First-principles data

- clean TiN (100) facet, reaction Mo(CO)6 → Mo(CO)5* + CO* at a full inhibitor layer of 1,2,4-triazole (bound by triazole → C2H2N3* + ½ H2; 5.6 per nm²), less one molecule per cell,, 1.78 nm² surface unit cell, gas-phase pressure of 10 Pa: transition-state theory on rev-vdW-DF2//r2SCAN+rVV10 (remark: not checked against measurements; from a constrained structure, not a true saddle; its electronic state is in doubt; the final products' energy is unknown; with estimated vibrations) log10 of net reaction events per site per second at 150 °C, disregarding competing reactions -47.1, log10 of net reaction events per site per second at 250 °C, disregarding competing reactions -38.5, log10 of net reaction events per site per second at 350 °C, disregarding competing reactions -32.6
- methylated a-SiO2 (SiOCH model) with 2.8 Si-CH3 and 1.4 OH per nm², reaction O-[C3H9Si]* + AlH3(NMe3) → O-AlH2(NMe3)* + [C3H9Si]H (AlH3(NMe3) = trihydrido(trimethylamine)aluminium) at a full inhibitor layer of (dimethylamino)trimethylsilane (bound by SiMe3(NMe2) + H* → SiC3H9* + C2H7N; 0.7 per nm²), 1.45 nm² surface unit cell, gas-phase pressure of 10 Pa: transition-state theory on rev-vdW-DF2//r2SCAN+rVV10 (remark: not checked against measurements; an unconfirmed saddle; one patch of a glass that a learned potential made; the slab may have a lower form; with estimated vibrations) log10 of net reaction events per site per second at 150 °C, disregarding competing reactions -7.8, log10 of net reaction events per site per second at 250 °C, disregarding competing reactions -6.7, log10 of net reaction events per site per second at 350 °C, disregarding competing reactions -5.9
- W (110), bare, reaction MoF6 → MoF5* + F* at a full inhibitor layer of ethanol (bound by EtOH → C2H5O* + ½ H2; 6.7 per nm²), 1.48 nm² surface unit cell, gas-phase pressure of 10 Pa: transition-state theory on optB88-vdW//r2SCAN+rVV10 (remark: not checked against measurements; from a constrained structure, not a true saddle; the adsorbed precursor is ionized, so this holds only at about one per cell; the rate leaves out the wait in a deeper state, so may be far too fast; the top may be a constrained point on the way into the layer; with estimated vibrations) activation energy for reaction out of the adsorbed state from the Arrhenius equation at 400 °C 0.85 eV, log10 of the rate constant from the adsorbed state in s⁻¹ at 400 °C 5.9
- amorphous Ta2O5 with 4.7 OH per nm², functionalized through O-H* + Ru(cymene)(chd) → O-Ru(cymene)(chd·H)*, chd = cyclohexadiene, reaction Ru(cymene)(chd·H)* + H2 → Ru(chd·H)(H2)* + cymene (with the co-reactant's H-H bond parted), 1.27 nm² supercell: r2SCAN+rVV10 (remark: not checked against measurements; a lower path may exist; an approximate top, which may be no true saddle; an unconfirmed saddle; one patch of a glass that a learned potential made; the slab has a lower form) surface reaction barrier starting from the adsorbed state 1.12 eV, ETS − E(separated reactants) 0.98 eV
- OH-terminated amorphous Al2O3 (7.2 OH nm⁻²), reaction [C6H6N]* + GaCl3 → Cl* + [C6H6N]GaCl2 at a full inhibitor layer of aniline (bound by aniline + OH* → C6H6N* + H2O; 4.5 per nm²), 1.11 nm² supercell: r2SCAN+rVV10 (remark: an unconfirmed saddle; one patch of a glass that a learned potential made; the slab has a lower form) Ga–N distance of the forming or breaking bond in the activated complex 2.73 angstrom, Cl–Al distance of the forming or breaking bond in the activated complex 3.19 angstrom, Ga–Cl distance of the forming or breaking bond in the activated complex 2.29 angstrom, N–Al distance of the forming or breaking bond in the activated complex 1.85 angstrom
- OH-terminated amorphous HfO2 (6.7 OH nm⁻²), reaction [C2H3O2]* + HfCpCl3 → Cl* + [C2H3O2]Hf(C5H5)Cl2* (HfCpCl3 = trichloro(cyclopentadienyl)hafnium) at a full inhibitor layer of acetic acid (bound by AcOH + OH* → C2H3O2* + H2O; 6.7 per nm²), less one molecule per cell,, 1.19 nm² supercell: ωB97M-V//r2SCAN+rVV10 (remark: not checked against measurements; one patch of a glass that a learned potential made; other bonds change too) reaction energy with the products still adsorbed, referenced to the separated reactants -0.47 eV
- AlN(0001), with NH2 on three in four of the top Al atoms and NH3 on the rest, carrying the product of N-H* + Mo(NMe2)4 → N-Mo(NMe2)3* + HNMe2, H2 adsorbed, 1.00 nm² supercell: transition-state theory on HSE06-D3(BJ)//r2SCAN+rVV10 (remark: not checked against measurements; the polar slab has an unscreened field; the precursor's own reaction is doubtful; the reference surface relaxed to a lower form) Arrhenius activation energy of molecular desorption at 250 °C 0.01 eV, log10 of the rate constant for non-dissociative desorption in s⁻¹ at 150 °C 12.2, log10 of the rate constant for non-dissociative desorption in s⁻¹ at 250 °C 12.3, log10 of the rate constant for non-dissociative desorption in s⁻¹ at 350 °C 12.3, log10 of the rate constant for non-dissociative desorption in s⁻¹ at 450 °C 12.3
- OH-terminated hexagonal La2O3(0001) at a coverage of 10.0 OH nm⁻², reaction MoCl5 → MoCl4* + Cl*, 1.20 nm² surface unit cell, gas-phase pressure of 10 Pa: transition-state theory on ωB97M-V//r2SCAN+rVV10 (remark: r2SCAN+rVV10 missed its lab check on sticking probabilities; a higher saddle may lie on the way; a lower path may exist; includes a rearrangement of the surface; other bonds change too; the slab has a lower form; the surface has many forms, and lower ones may exist) activation energy for reaction out of the adsorbed state from the Arrhenius equation at 250 °C 0.29 eV, log10 of the rate constant from the adsorbed state in s⁻¹ at 250 °C 10.5, log10 of the forward turnover frequency in s⁻¹ at 250 °C, neglecting the reverse reaction 4.1
- (0001) surface of wurtzite CoO bearing 5.7 bridging OH groups per square nanometre, representing cobalt native oxide, reaction O-[C3H9Si]* + HfCl4 → O-HfCl3* + [C3H9Si]Cl at a full inhibitor layer of (dimethylamino)trimethylsilane (bound by SiMe3(NMe2) + H* → SiC3H9* + C2H7N; 2.8 per nm²), 1.40 nm² surface unit cell, gas-phase pressure of 10 Pa: transition-state theory on rev-vdW-DF2//r2SCAN+rVV10 (remark: not checked against measurements; this method nearly closes the oxide's gap; with estimated vibrations) activation energy for reaction out of the adsorbed state from the Arrhenius equation at 250 °C 1.30 eV, log10 of the rate constant from the adsorbed state in s⁻¹ at 250 °C -2.5, log10 of the reaction probability at 250 °C -17.3
- Ru(0001), with a quarter layer of O in hcp hollows (2×2), reaction Hf(NMe2)4 → C8H23HfN4* + H* (by C-H scission, on the surface's metal atoms; Hf(NMe2)4 = tetrakis(dimethylamido)hafnium) at a full inhibitor layer of aniline (bound by aniline → C6H6N* + ½ H2; 4.0 per nm²), less one molecule per cell,, 1.76 nm² cell: r2SCAN+rVV10 (remark: not checked against measurements) ETS − E(separated reactants) -0.26 eV, surface reaction barrier starting from the adsorbed state 0.92 eV, shift of the transition-state energy by the inhibitor, inhibited less uninhibited surface, each at its best site 2.28 eV, reaction energy with the products still adsorbed, referenced to the separated reactants -0.45 eV
- β-Si3N4(0001) surface terminated with 6.0 Si-H and 6.0 NH groups per nm², reaction Si-H* + MoCl5 → Si-Cl* + MoHCl4, 1.50 nm² supercell: optB88-vdW//r2SCAN+rVV10 (remark: r2SCAN+rVV10 missed its lab check on barriers) ETS − E(separated reactants) 0.30 eV
- 4H-SiC(0001) with 1 ML of OH (one atop each surface Si), reaction O-H* + Hf(NEtMe)4 → O-Hf(NEtMe)3* + HNEtMe (Hf(NEtMe)4 = tetrakis(ethylmethylamido)hafnium), 1.80 nm² supercell: HSE06-D3(BJ)//r2SCAN+rVV10 (remark: not checked against measurements; on the hexagonally stacked one of this polytype's two terraces) ΔEr for non-interacting reactants going to non-interacting products -1.54 eV, ΔEr for non-interacting reactants going to non-interacting products, with the surface annealed -1.94 eV
- Co (0001), bare, reaction Ru(tmm)(CO)3 → C7H5O3Ru* + H* (by C-H scission; Ru(tmm)(CO)3 = tricarbonyl(trimethylenemethane)ruthenium) at a full inhibitor layer of butylphosphonic acid (bound by BuPO3H2 → PC4H10O3* + ½ H2; 5.4 per nm²), 1.47 nm² surface unit cell, gas-phase pressure of 10 Pa: transition-state theory on optB88-vdW//r2SCAN+rVV10 (remark: not checked against measurements; from a constrained structure, not a true saddle; the final products' energy is unknown; the inhibitors move aside, over an unknown barrier; with estimated vibrations) log10 of net reaction events per site per second at 150 °C, disregarding competing reactions -91.1, log10 of net reaction events per site per second at 250 °C, disregarding competing reactions -74.0, log10 of net reaction events per site per second at 350 °C, disregarding competing reactions -62.3
- NH2/H-terminated Si(100)-(2×1) (one of each per dimer, all NH2 on the same side of the dimer row), reaction N-H* + MoOCl4 → N-MoOCl3* + HCl, 1.18 nm² surface unit cell, gas-phase pressure of 10 Pa: transition-state theory on HSE06-D3(BJ)//r2SCAN+rVV10 (remark: r2SCAN+rVV10 missed its lab check on sticking probabilities; an electron probably moves on adsorption; the path was followed in a higher electronic state) activation energy for reaction out of the adsorbed state from the Arrhenius equation at 250 °C 0.80 eV, log10 of the rate constant from the adsorbed state in s⁻¹ at 250 °C 3.7
- Si0.5Ge0.5(100)-(2×1), with one H on each dimer atom, reaction Si-H* + SiH3Cl → Si-Cl* + SiH4, 1.22 nm² cell: HSE06-D3(BJ)//r2SCAN+rVV10 (remark: not checked against measurements; one random arrangement of the alloy) reaction energy with the products still adsorbed, referenced to the separated reactants -0.36 eV, ΔEr for non-interacting reactants going to non-interacting products -0.12 eV, desorption energy of the gaseous by-product 0.24 eV
- θ-TaN(0001) bearing a full NH overlayer in the N sites of the following layer, reaction N-H* + Hf(NMe2)4 → N-Hf(NMe2)3* + HNMe2 (Hf(NMe2)4 = tetrakis(dimethylamido)hafnium), 0.89 nm² supercell: RPBE//r2SCAN+rVV10 (remark: not checked against measurements; a structure isn't fully relaxed; its electronic state is in doubt; the gaseous product is hardly bound there) reaction energy with the products still adsorbed, referenced to the separated reactants 2.60 eV
- OH-terminated wurtzite ZnO(0001) with a bridging hydroxyl density of 5.6 nm⁻², reaction O-H* + HfCl4 → O-HfCl3* + HCl at a full inhibitor layer of butanethiol (bound by BuSH + OH* → C4H9S* + H2O; 5.5 per nm²), less one molecule per cell,, 1.44 nm² supercell: ωB97M-V//r2SCAN+rVV10 (remark: not checked against measurements; other bonds change too; the polar slab has an unscreened field) ΔEr for non-interacting reactants going to non-interacting products -0.14 eV
- hydroxylated monoclinic ZrO2(-111), with 4.5 bridging OH per nm², carrying the product of O-H* + Ru(EtCp)(dmpd) → O-Ru(EtCp)* + Hdmpd, reaction Ru(EtCp)* + H2 → RuH* + EtCpH, 1.33 nm² supercell: HSE06-D3(BJ)//r2SCAN+rVV10 (remark: not checked against measurements) ΔEr for non-interacting reactants going to non-interacting products 2.80 eV
- OH-terminated amorphous TiO2 (4.1 OH nm⁻²), reaction O-H* + TiCl4 → O-TiCl3* + HCl at a full inhibitor layer of acetylacetone (enol) (bound by Hacac + OH* → C5H7O2* + H2O; 2.0 per nm²), 1.46 nm² supercell: optB88-vdW//r2SCAN+rVV10 (remark: not checked against measurements; one patch of a glass that a learned potential made) ΔEr for non-interacting reactants going to non-interacting products -0.38 eV
- disordered RuO2 on Ru(0001) with an OH density of 3.8 nm⁻² (ruthenium native-oxide model), dichlorobis(cyclopentadienyl)hafnium adsorbed, 1.57 nm² supercell: transition-state theory on optB88-vdW//r2SCAN+rVV10 (remark: not checked against measurements; includes a rearrangement of the surface; its electronic state is in doubt; one patch of a glass that a learned potential made) Arrhenius activation energy of molecular desorption at 250 °C 1.41 eV, log10 of the rate constant for non-dissociative desorption in s⁻¹ at 150 °C 1.4, log10 of the rate constant for non-dissociative desorption in s⁻¹ at 250 °C 4.6, log10 of the rate constant for non-dissociative desorption in s⁻¹ at 350 °C 6.8, log10 of the rate constant for non-dissociative desorption in s⁻¹ at 450 °C 8.4
- bare TiC(100) against amorphous SiO2 terminated by 4.1 OH per nm², initial uptake of Mo(CO)6 with no inhibitor, precursor pressure of 10 Pa: transition-state theory on rev-vdW-DF2//r2SCAN+rVV10 (no better than guessing on published processes) (remark: this method missed its lab check on sticking probabilities; first steps on ideal surfaces, not a film's selectivity; one patch of a glass that a learned potential made; the limits are for a further step that takes 1 s or no time; the slab has a lower form; this approach missed its lab check on selectivity; uptake on TiC(100) may be too low) lower-bound log₁₀ uptake-rate ratio, TiC(100)/SiO2, at 150 °C 5.8, lower-bound log₁₀ uptake-rate ratio, TiC(100)/SiO2, at 250 °C 1.6, lower-bound log₁₀ uptake-rate ratio, TiC(100)/SiO2, at 350 °C -1.3, upper limit of the common logarithm of the ratio of the uptake rate on the (100) surface of TiC to that on SiO2 at 150 °C 10.1, upper limit of the common logarithm of the ratio of the uptake rate on the (100) surface of TiC to that on SiO2 at 250 °C 7.8, upper limit of the common logarithm of the ratio of the uptake rate on the (100) surface of TiC to that on SiO2 at 350 °C 6.3
- Mo (110), bare, reaction InCp → In* + C5H5* (InCp = (cyclopentadienyl)indium) at a full inhibitor layer of (dimethylamino)trimethylsilane (bound by SiMe3(NMe2) → SiC5H14N* + ½ H2; 2.0 per nm²), less one molecule per cell,, 1.54 nm² surface unit cell, gas-phase pressure of 10 Pa: transition-state theory on optB88-vdW//r2SCAN+rVV10 (remark: not checked against measurements; with estimated vibrations) log10 of net reaction events per site per second at 150 °C, disregarding competing reactions 4.2, log10 of net reaction events per site per second at 250 °C, disregarding competing reactions 4.0, log10 of net reaction events per site per second at 350 °C, disregarding competing reactions 3.5
- Cu (111), bare, reaction [C3H7O]* + Ru(EtCp)2 → EtCp* + [C3H7O]Ru(EtCp) (Ru(EtCp)2 = bis(ethylcyclopentadienyl)ruthenium) at a full inhibitor layer of isopropanol (bound by iPrOH → C3H7O* + ½ H2; 3.4 per nm²), less one molecule per cell,, 1.48 nm² supercell: r2SCAN+rVV10 (remark: not checked against measurements; a lower path may exist; an inhibitor lifts off the surface, over an unknown barrier; from a constrained structure, not a true saddle; the true top may be higher) ETS − E(separated reactants) 2.35 eV, surface reaction barrier starting from the adsorbed state 3.39 eV
- clean Cu(111) vs. amorphous SiO2 with 4.1 OH/nm², initial uptake of bis(hexafluoroacetylacetonato)copper with no inhibitor, precursor pressure of 10 Pa: transition-state theory on rev-vdW-DF2//r2SCAN+rVV10 (no better than guessing on published processes) (remark: this method missed its lab check on sticking probabilities; first steps on ideal surfaces, not a film's selectivity; one patch of a glass that a learned potential made; the limits are for a further step that takes 1 s or no time; the slab has a lower form; this approach missed its lab check on selectivity; uptake on Cu(111) may be too high) lower bound on log10 of the ratio of uptake rates, Cu(111) to SiO2, at 250 °C 2.7, lower bound on log10 of the ratio of uptake rates, Cu(111) to SiO2, at 350 °C 0.4, upper limit of log10 of the uptake rate on Cu(111) over that on SiO2 at 250 °C 5.0, upper limit of log10 of the uptake rate on Cu(111) over that on SiO2 at 350 °C 5.1